First-principles data

Ca on Ga's site next to In on Ga's site in wurtzite GaN in P63mc (charge 0, spin 1/2, about C1 symmetry, nucleus: Ga with 4 N at 1.92 to 1.98 Å, 1.98 Å from the atom with the most spin) was studied in PBEsol on HSE06 geometries (remark: the isotropic part lacks core polarization), where its Fermi contact term for ⁶⁹Ga equals -51.8 MHz and its axial hyperfine coupling constant b of ⁶⁹Ga (with A∥ = a + 2b) equals -1.94 MHz.